## Ir₂LaP₂ (space group #129)
r²SCAN results
absorption of a small sphere in water (400 to 700 nm): 13 μm²/μm³
absorption of a small sphere in water (700 to 1350 nm): 6.5 μm²/μm³

## Ga₃Pd₄Sr₂Y (space group #115)
r²SCAN results
absorption of a small sphere in water (400 to 700 nm): 28 μm²/μm³
absorption of a small sphere in water (700 to 1350 nm): 6.6 μm²/μm³

## Y2Ni3RuSi4 (space group P-4m2)
r²SCAN results
absorption of a small sphere in water (400 to 700 nm): 18 μm²/μm³
absorption of a small sphere in water (700 to 1350 nm): 6.1 μm²/μm³

## CDyRu₂Si (space group #63)
r²SCAN results
absorption of a small sphere in water (400 to 700 nm): 14 μm²/μm³
absorption of a small sphere in water (700 to 1350 nm): 6.8 μm²/μm³

## BaRh₆Si₄ (space group #187)
r²SCAN results
absorption of a small sphere in water (400 to 700 nm): 14 μm²/μm³
absorption of a small sphere in water (700 to 1350 nm): 4.0 μm²/μm³

## Mg₆NiRh₅ (space group #71)
r²SCAN results
absorption of a small sphere in water (400 to 700 nm): 24 μm²/μm³
absorption of a small sphere in water (700 to 1350 nm): 6.4 μm²/μm³

## BaCu₅P₂Pd (space group #123)
r²SCAN results
absorption of a small sphere in water (400 to 700 nm): 20 μm²/μm³
absorption of a small sphere in water (700 to 1350 nm): 7.5 μm²/μm³

## In₃Sn (space group #12)
r²SCAN results
absorption of a small sphere in water (400 to 700 nm): 4.1 μm²/μm³
absorption of a small sphere in water (700 to 1350 nm): 1.2 μm²/μm³

## La2Zn3Ge6 (space group Cmcm)
r²SCAN results
absorption of a small sphere in water (400 to 700 nm): 8.8 μm²/μm³
absorption of a small sphere in water (700 to 1350 nm): 2.9 μm²/μm³

## Ag₄Ca₃Zn₂ (space group #12)
r²SCAN results
absorption of a small sphere in water (400 to 700 nm): 27 μm²/μm³
absorption of a small sphere in water (700 to 1350 nm): 5.0 μm²/μm³

## GeTa₂V₃ (space group #166)
r²SCAN results
absorption of a small sphere in water (400 to 700 nm): 12 μm²/μm³
absorption of a small sphere in water (700 to 1350 nm): 4.7 μm²/μm³

## NY₃Zn (space group #221)
r²SCAN results
absorption of a small sphere in water (400 to 700 nm): 15 μm²/μm³
absorption of a small sphere in water (700 to 1350 nm): 5.7 μm²/μm³

## Ag₃Au₂Mg₂ (space group #12)
r²SCAN results
absorption of a small sphere in water (400 to 700 nm): 22 μm²/μm³
absorption of a small sphere in water (700 to 1350 nm): 1.7 μm²/μm³

## B₂Cs₃O₆Sr (space group #164)
r²SCAN results
absorption of a small sphere in water (400 to 700 nm): 0.03 μm²/μm³
absorption of a small sphere in water (700 to 1350 nm): 6.2 μm²/μm³

## Pd6ZnAl (space group Cmmm)
r²SCAN results
absorption of a small sphere in water (400 to 700 nm): 18 μm²/μm³
absorption of a small sphere in water (700 to 1350 nm): 5.0 μm²/μm³

## Mg2ZnSi (space group Amm2)
r²SCAN results
absorption of a small sphere in water (400 to 700 nm): 10 μm²/μm³
absorption of a small sphere in water (700 to 1350 nm): 8.3 μm²/μm³

## Ge₃Ir₄SiY₂ (space group #115)
r²SCAN results
absorption of a small sphere in water (400 to 700 nm): 18 μm²/μm³
absorption of a small sphere in water (700 to 1350 nm): 6.2 μm²/μm³

## Ca₂Pt₄SbSi₃ (space group #115)
r²SCAN results
absorption of a small sphere in water (400 to 700 nm): 28 μm²/μm³
absorption of a small sphere in water (700 to 1350 nm): 4.7 μm²/μm³

## Ag₂Se₃Sn (space group #44)
r2SCAN+rVV10 results
absorption of a small sphere in water (400 to 700 nm): 8.2 μm²/μm³
absorption of a small sphere in water (700 to 1350 nm): 4.3 μm²/μm³

## Ga₂IrSc (space group #11)
r²SCAN results
absorption of a small sphere in water (400 to 700 nm): 18 μm²/μm³
absorption of a small sphere in water (700 to 1350 nm): 5.6 μm²/μm³

## IrPtV₆ (space group #200)
r²SCAN results
absorption of a small sphere in water (400 to 700 nm): 10 μm²/μm³
absorption of a small sphere in water (700 to 1350 nm): 2.7 μm²/μm³

## Ni₄Zn₃ (space group #148)
r²SCAN results
absorption of a small sphere in water (400 to 700 nm): 24 μm²/μm³
absorption of a small sphere in water (700 to 1350 nm): 4.9 μm²/μm³

## CaLaMg (space group P4/nmm)
r²SCAN results
absorption of a small sphere in water (400 to 700 nm): 28 μm²/μm³
absorption of a small sphere in water (700 to 1350 nm): 5.1 μm²/μm³

## GaRu₂Y₆ (space group #71)
r²SCAN results
absorption of a small sphere in water (400 to 700 nm): 15 μm²/μm³
absorption of a small sphere in water (700 to 1350 nm): 4.6 μm²/μm³